Simulation summary

| formula | space group | functional | heat capacity per unit mass at constant volume and 298 K [J g⁻¹ K⁻¹] |
|---|---|---|---|
| LaBiS<sub>3</sub> | #11 | r2SCAN+rVV10 | 0.265 |
| SnV3O8 | P1 | r2SCAN+U | 0.546 |
| Mg<sub>3</sub>MnSe<sub>4</sub> | #31 | r2SCAN+rVV10 | 0.416 |
| CsHO4S | P21/c | r²SCAN | 0.465 |
| NaLi<sub>2</sub>AcBi<sub>2</sub> | #164 | r2SCAN+rVV10 | 0.206 |
| SrVTeO6 | P312 | r²SCAN | 0.462 |
| KIO<sub>3</sub> (potassium iodate) | #161 | r²SCAN | 0.478 |
| Cs2CoS2 | Ibam | r2SCAN+rVV10 | 0.305 |
| Sr4Ti5Si4O22 | C2/m | r²SCAN | 0.587 |
| BaCrAsO6 | P312 | r2SCAN+U | 0.453 |
| Ni<sub>2</sub>FeTaO<sub>6</sub> | #146 | r2SCAN+U | 0.426 |
| SbO2 | Pna21 | r²SCAN | 0.370 |
| Ca2MnTa2O8 | C2/c | r2SCAN+U | 0.402 |
| LiInF<sub>4</sub> | #60 | r²SCAN | 0.631 |
| LiNi<sub>2</sub>P<sub>3</sub>O<sub>10</sub> | #11 | r2SCAN+U | 0.683 |
| Zn(NO<sub>3</sub>)<sub>2</sub>·2H<sub>2</sub>O | #14 | r2SCAN+rVV10 | 0.920 |